Simulation summary

CsNb₃O₆ (#189) by HSE06 hybrid DFT → calculated bandgap energy 0.88 eV
Ba₃CaMgSi₂N₆ (#9) by r2SCAN+U ΔSCF, scaled to measurement → estimated position of the lowest-energy 4f–5d absorption of trivalent cerium 1.60 eV
Li₃BiSn₂O₈ (#96) by r2SCAN meta-GGA → formation energy -1.75 eV atom⁻¹
NaAg₇MnGa₇O₈S₈ (#1) by r2SCAN meta-GGA → average volume per atom 18.2 A^3/atom
Ca₂MgCl₆ (#12) by r2SCAN+rVV10 → calculated minimum direct band gap 6.04 eV
Li₂PbS₂ (#164) by an optimally tuned hybrid with spin-orbit coupling → calculated bandgap energy 2.47 eV
BiIr₂O₆ (#162) by r2SCAN meta-GGA → theoretical density 9.91 g/cm³, energy relative to competing phases 66 meV atom⁻¹, cohesive energy 4.68 eV atom⁻¹
B20 PtGa, (100)-oriented surface, slab: large by BEEF-vdW, on RPBE's structures → ΔE_ads of O* (DFT, BEEF-vdW) 0.73 eV, ΔE_CO* (BEEF-vdW) -1.04 eV, BEEF-vdW adsorption energy of O relative to that of CO 1.77 eV
PbZnO2 (P63mc) by r2SCAN meta-GGA → Wulff-averaged surface energy 0.39 J m-2, flatness of the Wulff polyhedron 1, 5 nm particle formation energy -1.334 eV atom⁻¹
La2ZrS5 (Pnma) by r2SCAN+rVV10 → theoretical density 5.02 g/cm³, energy relative to competing phases -71 meV atom⁻¹, cohesive energy 6.06 eV atom⁻¹ [measured: density 5.065 g/cm³ (X-ray)]
Ti₅Si₃B (#193), (101̄0)-oriented surface by r2SCAN meta-GGA → non-dissociative CH₄ adsorption energy with the r2SCAN functional -0.05 eV
Mo₁₆Co₁₅Ga₁₆ (#217) by r2SCAN meta-GGA → formation energy -0.01 eV atom⁻¹
TlAsO₄ (thallic arsenate) (#63) by HSE06 hybrid DFT → calculated bandgap energy 2.07 eV
ThPa₃NbV₄Si₃O₂₈ (#1) by r2SCAN+U → theoretical density 3.82 g/cm³, energy relative to competing phases 48 meV atom⁻¹
Ac₃GeS₂ (#51), (001)-oriented surface by RPBE → oxygen adsorption energy calculated with the RPBE functional -1.12 eV
Li5Ga11Sb6SiSe12 (P1) by r2SCAN+rVV10 → modulus of rigidity 24 GPa, Young's modulus 61 GPa